Simulation summary

Compound	System	Method	Remark	Intensity-weighted centroid of the harmonic frequencies [cm^-1]
α-cristobalite SiO2(101) with 4.9 single silanols per nm²	band of the antisymmetric deformation of CH3 bonded to N (8 modes per cell) at the reacting site after the step Hf-O-H* + SiH(NMe2)3 → Hf-O-SiH(NMe2)2* + HNMe2 (earlier: HfCl4 binds at O-H and loses Cl as HCl, then H2O replaces the grafted group's Cl with OH, releasing HCl (three times)), 1.6 nm² cell	rev-vdW-DF2	such values missed their lab check in r2SCAN+rVV10; the product may have lower forms	1448